First-principles data

Formula, Symmetry, System, Method, Remark, Result
(100)-oriented GaAl₂As₃ surface, No. 119, film thickness 4.0 Å, DFT (PBE), -, conduction band minimum below the vacuum level 3.71 eV
ordered Ba₂GeSe₂Te₁.₅S₀.₅, No. 6, -, DFT (PBEsol), doubtful, electron effective mass m* 0.34 m_e